| Crystal | Symmetry | Functional | Computed E$_{gap}$ [eV] |
|---|---|---|---|
| LiCaBr$_3$Cl$_2$ | P2$_1$, #4 | HSEsol | 2.8 |
| YSeS | P2$_1$/c, #14 | hybrid DFT (HSE06) | 1.6 |